a-InGaZnO4, Ga atom (bonded to 4 O; to 5 O without the defect; 2.84 Å from the defect) at interstitial H (charge +1; as a hydroxyl; nearest metals Zn at 2.2 Å, Zn at 2.4 Å, In at 2.5 Å, Ga at 2.7 Å and Ga at 2.8 Å) by LAK on r²SCAN geometries (remark: such values missed their lab check; a learned potential made the glass) -> quadrupole interaction constant C_Q of the ⁷¹Ga nucleus 22.9 MHz
adsorbate-free anatase TiO2(101), ordered monolayer of the thiol C8H18S (R-SH → RS* + H*, R = octyl, H* on a surface anion), 3.45 molecules per nm², 2 per cell by optB88-vdW on rev-vdW-DF2 geometries (remark: not checked against measurements; protons moved, so the layer isn't quite the equation's product) -> reaction energy per molecule relative to the uncoated surface and gas-phase molecules (negative = favorable) -1.69 eV
the reaction Al(Me-amd)I2* → AlI2* + Me-amd* on Al-terminated θ-CuAl2(001), Me-amd: N,N'-dimethylacetamidinate by rev-vdW-DF2 (remark: this method missed its lab check; only an estimate, as no saddle converged) -> forward barrier Ea,fwd, referenced to the adsorbed reactant 0.42 eV, apparent activation barrier, referenced to the gas-phase reactant -1.69 eV
gaseous AuMe3(PMe3) by PBE0-D3(BJ) -> shortest center-to-ligand Au-C distance 2.063 Å, r_max(Au–C), central atom to ligand 2.111 Å, d(Au-P), centre to ligand 2.329 Å, central Au atomic charge from intrinsic atomic orbitals 0.91 e, q(Au) of the central atom from Bader analysis 0.32 e
Rh2Si in Pnma, Cl_i by r²SCAN + defect scattering theory (remark: not checked against measurements; a host atom left its site as it relaxed) -> average residual resistivity per at.% over crystal directions, dilute limit 80.6 μΩ cm per at.%, a-axis residual resistivity per atomic percent in the dilute limit 83.5 μΩ cm per at.%, specific residual resistivity along the b axis (dilute limit) 92.6 μΩ cm per at.%, specific residual resistivity along the c axis (dilute limit) 65.7 μΩ cm per at.%
cyclo[C(CH2CH2)CH(O)CHCHCHCH] adsorbed on Ru(10-11) by RPBE//rev-vdW-DF2 (remark: the same calculation in rev-vdW-DF2 missed its lab check) -> formation energy E_f with respect to gaseous CH4, H2O and H2 9.36 eV
chlorine substituted for silicon at the Σ11 (113)[1-10] symmetrical tilt grain boundary in fluorite-structured NiSi2, substituting for Si 2.8 Å from the boundary plane, one solute atom per 0.72 nm² by r2SCAN meta-GGA (remark: not checked against measurements) -> E_seg relative to a substitutional site in bulk NiSi2 (negative if bound) -0.79 eV
third transition state in the aqueous cleavage of the Si-N bond of Si(CH3)2(NH2)-NHSiH3 (a cluster model of SiCN) by HF with H3O⁺, 3 further explicit waters, etchant at 1 mol/L, its parts already together, associative path; at this point: Si-N breaks by ωB97M-V/SMD//B3LYP-D4 -> Si-N WBO (bond to leaving group) 0.18, net atomic charge of the silicon centre from intrinsic atomic orbitals 1.68 e, charge of the departing N atom in the intrinsic atomic orbital basis -0.99 e